Simulation summary

| Formula | Space group | Case | Functional | Remark | Result |
|---|---|---|---|---|---|
| Cu on the Sc site at the Σ3 (112)[1-10] symmetric tilt GB in L1_2 Al3Sc | - | 0.61 solutes per nm² of boundary | DFT-r2SCAN | - | shortest Cu-Al distance 2.65 Å; shortest Cu-Sc distance 2.92 Å; Bader charge of the Cu solute -0.90 e; expansion normal to the boundary, relative to the clean one -0.01 Å |
| otherwise H-covered Si(110) | - | band of the Si-H stretch of SiH bonded to three Si (the lower in wavenumber of 2 such; one mode per cell) at the reacting site after the step H2O(g) → OH* + H* (at two bonded surface atoms (bare Si and bare Si)), 1.3 nm² cell | DFT-PBEsol | the product may have lower forms | mean length of the stretching bonds 1.520 Å |
| extra tungsten atom in amorphous SiOₓ where x = 1.5 | - | averaged over the lowest-energy site in each cell | DFT-r2SCAN | not checked against measurements; the glass is a bond-switching model | transition level above valence band (+1/0) 0.58 eV |
| amorphous indium zinc oxide with an atomic In:Zn ratio of 1:1 | - | In atom (neighbours O at 2.08, 2.11, 2.27, 2.28, 2.28 and 2.39 Å; nearest metal Zn at 3.12 Å; 3.11 Å from the defect) at interstitial H (charge +1; as a hydroxyl; nearest metals Zn at 2.5 Å, In at 2.6 Å, In at 2.6 Å, In at 2.7 Å and In at 3.1 Å) | DFT-r2SCAN | not checked against measurements; a learned potential made the glass; includes a lasting rearrangement of the glass; without the cell's charged background, about 0.2 eV higher per unit of positive charge; with the core hole its sign may differ | initial-state In 1s binding-energy shift (relative to its element's mean in the defect-free film) 0.33 eV; initial-state In 1s binding-energy shift (relative to the same atom without the defect) 0.86 eV |
| single Cl atom on suspended monolayer h-BN with a tetravacancy formed by removing one N and its three nearest neighbours, its 6 edge atoms substituted by O | - | - | RPBE-D3(0) on r²SCAN+rVV10 geometries | barely checked against measurements; a site away from the opening is lower | binding energy (at its deepest site, against the free atom, positive if bound) 0.32 eV; energy relative to ½ Cl2 (at its deepest site) 0.98 eV; energy relative to an adatom on the pristine sheet (at its deepest site) 0.30 eV |
| wurtzite GaN | P63mc | As on N's site next to Be on Ga's site, charge 0, spin 1/2, about Cs symmetry, nucleus: Ga with 3 N at 1.92 to 1.93 Å and 1 As at 2.30 Å, 2.3 Å from the atom with the most spin | DFT-HSE06 | - | quadrupole coupling eQVzz/h of ⁶⁹Ga 14.9 MHz; field-gradient asymmetry η 0.44; net spin on the atom (in its Voronoi cell) 0.016 electrons; net s spin on the atom (in its PAW sphere) -0.002 electrons; net p spin on the atom (in its PAW sphere) 0.003 electrons; net d spin on the atom (in its PAW sphere) 0.005 electrons |
| the aqueous cleavage of the Zr-O bond of Zr(OH)3-OZr(OH)3 (a cluster model of ZrO2) by NH2OH (by its O) | - | 3 further explicit waters, etchant at 1 mol/L, a path on which the metal first binds the new group | ωB97M-V/C-PCM//B3LYP-D4 | this method missed its lab check; in ωB97M-V/SMD it lies below a neighboring minimum, so is no barrier from that side; includes the metal's uptake of water; the metal may hold too few waters; forms with a further bridge, which can be much lower, were left out | Gibbs energy of the first transition state relative to the separated reactants (Zr-O forms and H transfer, 25 °C) -92.0 kJ/mol |
| InAl3As4 | P-43m | Rh on the In site, atomically ordered alloy | DFT-HSE06 | - | emission width at 300 K (electron capture at charge 0) 0.27 eV |
| gaseous Mo(CH2CHCH2)3Cl | - | - | ωB97X-D3(BJ) | - | dipole moment 3.99 D |
| amorphous gallium zinc oxide with an atomic Ga:Zn ratio of 1:1 | - | O atom (bonded to 1 Ga and 2 Zn; 3.41 Å from the defect) at an O vacancy holding two H (charge +2; as one H on metal and a hydroxyl; the missing O was bonded to 2 Ga and 1 Zn; nearest metals Ga at 1.8 Å, Zn at 2.2 Å, Ga at 2.9 Å, Zn at 3.1 Å and Ga at 3.2 Å) | HSE06 on r²SCAN geometries | such values missed their lab check; a learned potential made the glass | quadrupole coupling C_Q of ¹⁷O 5.69 MHz |
| InAlP2 | P-4m2 | Sr on the Al site | DFT-r2SCAN | - | unpaired electrons (charge 0) 1; unpaired electrons (charge -1) 0.0; local moment on the Sr atom (charge 0, in its PAW sphere) 0.04 μB |
| amorphous Al2O3 bearing 7.2 fluorine atoms per square nanometer | - | C atom (bonded to H and 2 C; one of 3 alike) of intact adsorbed pyridine, surface coverage 0.90 nm⁻² | HSE06 ΔSCF on r²SCAN+rVV10 geometries | not checked against measurements; one small patch, and a learned potential made the glass; the surface is metastable, as it has a lower form | core-level C 1s binding-energy shift (relative to C bonded to H and 2 C in gaseous pyridine, a mean over 3 such atoms) 1.26 eV |
| Y diffusion along the Σ11 (113)[1-10] symmetric tilt grain boundary in fcc Ir | - | - | DFT-PBEsol | the same calculation in r2SCAN missed its lab check | energy of the substitutional Y above the most stable state of Y there 0.28 eV; energy of the pair of substitutional Y and a vacancy on Ir sites above the most stable state of Y there 0.00 eV |
| AlH(CH3) adsorbed on Al-terminated θ-CuAl2(001) precovered with 1.1 iPr-amd per nm² | - | 1.83 nm² cell, iPr-amd: N,N'-diisopropylacetamidinate | r²SCAN+rVV10//rev-vdW-DF2 | the same calculation in rev-vdW-DF2 missed its lab check on clean surfaces | formation energy (against Al(s) and CH4(g)) 0.03 eV |
| InGaZnO4 | P2/m | Li–N complex (Li_Zn–N_O), cations ordered, O site, first shell of 2 Ga + 2 Zn with mean distance 1.99 Å, m_tot = 1 μB at q = +3 and 2 μB at q = +2, metastable (not lowest-energy) state at q = +2 | DFT-HSE06 | one charge is never the lowest (negative U); such barriers missed their lab check, and real ones can be far lower | classical capture barrier from the configuration-coordinate curves (hole capture at charge +2) 0.20 eV |
| BN | F-43m | B knock-on, 4-fold coordinated by N, 184 atoms in the cell, 0 K, knock-on direction ≈3° from [111] and 3° from an outward bond vector, N atom 1.6 Å ahead and 0.1 Å off that line | r²SCAN molecular dynamics | not checked against measurements; from the kinematics of one head-on collision with a free atom | minimum Xe ion energy to give the threshold recoil (for any lasting damage) 133 eV; minimum electron energy to give the threshold recoil (for any lasting damage) 159 keV |